Simulation summary

Fr2AgInF6 (Fm-3m); r2SCAN; number of electrons in occupied 2p states per F atom 5.7; normalized first moment of the occupied F 2p projected density of states about the VBM -3.12 eV
Na4SrSb2 (sodium strontium antimonide) (R-3m, No. 166); r2SCAN+rVV10; number of electrons in occupied 5s states per Sb atom 1.7; normalized first moment of the occupied Sb 5s projected density of states about the VBM -8.11 eV; number of electrons in occupied 5p states per Sb atom 4.8; normalized first moment of the occupied Sb 5p projected density of states about the VBM -1.21 eV
intermetallic Sc5WRu6 (Cmmm, No. 65); r2SCAN; number of electrons in occupied 3d states per Sc atom 1.8; centroid of the occupied Sc 3d PDOS (EF = 0) -1.92 eV; number of electrons in occupied 5d states per W atom 4.7; centroid of the occupied W 5d PDOS (EF = 0) -3.11 eV; number of electrons in occupied 4d states per Ru atom 7.5; centroid of the occupied Ru 4d PDOS (EF = 0) -2.01 eV
Bi2Ti2O7 (bismuth titanium oxide) (C2/m, No. 12); r2SCAN; number of electrons in occupied 2p states per O atom 4.9; normalized first moment of the occupied O 2p projected density of states about the VBM -2.67 eV